At the PBEsol level, CaAu2GaAl (I-4m2) shows a formation energy per atom of -0.6 eV atom⁻¹. According to MS2, the (010) face of Al5 As2 Sb3 (Cm, No. 8) (slab thickness = 8.4 Å) has a theoretical band-gap energy of 1.2 eV. According to rMS-RPBEl, Zn at the Cu position (ZnCu) in Cu2 Pt3 (P-3m1, No. 164) (1 out of 14) has a density of states within about 0.4 eV of the Fermi energy of 0.799 states/eV per atom. At the AM05 level, a neutral Ir self-interstitial (Ir_i) in Ba1 Ca1 Ir2 N2 (P-4m2, No. 115) (pure-element reservoirs, 24-atom supercell) (remark: doubtful: it includes the strain energy of another functional's geometry) shows a formation enthalpy of 3.2 eV. At the HSE06+D3 level, AgSeSTaO7 (Ama2) shows an average distance from S to its 3 nearest neighbors of 1.536 Å. According to r2SCAN, a neutral Co self-interstitial (Co_i) in Co1 O3 Pd1 (R-3, No. 148) (pure-element reservoirs, 40-atom supercell) has a formation enthalpy of 1.0 eV. At the OFR2 level, Pd3 Pr1 S4 (Pm-3n, No. 223) shows a density of states within about 0.4 eV of the Fermi energy of 0.701 states/eV per atom, a spin polarisation near the Fermi level of 62.91 % and a maximum local spin moment of 1.912 Bohr magnetons. According to PET-OMAD-S (machine-learned potential), C1 Ge4 Sn1 (Cm, No. 8) (remark: without LO-TO splitting) has a highest Γ-point phonon frequency of 594 cm-1. At the r2SCAN+D3(BJ) level, the (11-20) face of Cd1 S2 Te1 Zn2 (P3m1, No. 156) (slab thickness = 8.1 Å) shows a conduction band minimum below the vacuum level of 3.7 eV. At the optB88-vdW level, Au12 Cd1 Mg19 (P312, No. 149) (remark: doubtful) shows a density of states within about 0.4 eV of the Fermi energy of 0.304 states/eV per atom. At the HSEsol level, the (001) surface of Sb5Se8 (F-43m) (11.7 Å film) shows a work function Φ of 4.9 eV. According to HSE06, the (010) face of Ga2 Ge1 Pd8 (Immm, No. 71) (slab thickness = 10.5 Å) has a work function Φ of 4.8 eV. At the HSE06 level, a neutral C monovacancy (VC) in C2 Cu1 Sb1 Sc4 (P-6m2, No. 187) (32-atom simulation cell) shows a density of states within about 0.4 eV of the Fermi energy of 0.477 states/eV per atom. According to r2SCAN+D3(BJ), a neutral S-on-Ga antisite defect (SGa) (site 3 of 3) in Ga3 In5 S3 Se5 (P3m1, No. 156) (pure-element reservoirs, 48-atom supercell) has a formation enthalpy of 2.5 eV. According to PBEsol, Ti at the Si position (TiSi) in fluorite-type CoSi2 (1 out of 16) has a density of states within about 0.4 eV of the Fermi energy of 0.405 states/eV per atom. At the SOGGA11 level, a neutral La monovacancy (VLa) (site 1 of 2) in Ca1 In12 La3 (P4/mmm, No. 123) (pure-element reservoirs, 32-atom supercell) (remark: doubtful: it includes the strain energy of another functional's geometry) shows a formation enthalpy of 2.4 eV. At the r2SCAN level, a neutral B interstitial in IrIn5 (I4/mcm) (24-atom cell, Ir-rich) (remark: doubtful) shows a formation enthalpy of 1.9 eV. According to vdW-DF-C09, In substituting for As in Cu3AsS4 (P-43m) (1 in 4) has a density of states within about 0.4 eV of the Fermi energy of 0.430 states/eV per atom. According to r2SCAN, Sb at the As position (SbAs) (site 3 of 4) in As2 Ga1 In3 P2 (R3m, No. 160) (1 out of 12) has a ΔE_sub of 0.8 eV. At the HSE06 level, a (110) thin film of Cl6 Cs2 Na1 Ti1 (thickness ≈ 11 Å, Br substituted for the outermost Cl) shows a conduction band minimum below the vacuum level of 4.0 eV. According to HSE06, the (110) face of Ag1 B1 Se2 (I-42d, No. 122) (slab thickness = 6.0 Å) has a theoretical band-gap energy of 2.5 eV. At the HSE06 level, Zn at the Sn position (ZnSn) in Pt7 Sn1 (Fm-3m, No. 225) (1 out of 4) shows a density of states within about 0.4 eV of the Fermi energy of 0.776 states/eV per atom. According to HISS+SOC, a 2D form of P1 S2 Se1 Zn1 (C2/m, No. 12) (1-layer slab) has a theoretical band-gap energy of 3.6 eV. At the r2SCAN level, Co2 Cu2 Ni3 Ru1 (C2/m, No. 12) shows a ρ_calc of 9.430 g/cm³, a mean NN distance of 2.516 Å, an a-axis length of 7.129 Å, a unit-cell edge length b of 7.170 Å, a unit cell dimension c of 5.032 Å and a ∠(a, c) of the conventional cell of 134.4 deg.